Calculated properties

Formula; Space group; Theory; Crystallographic density Dx [g cm⁻³]; Average nearest-neighbour interatomic distance [Å]; Lattice constant a [Å]; Lattice constant b [Å]; c-axis length [Å]; β (conventional cell) [deg]
Hg5Zn3Se4Te4; #8; r2SCAN; 7.053; 2.589; 15.19; 8.711; 7.208; 90.14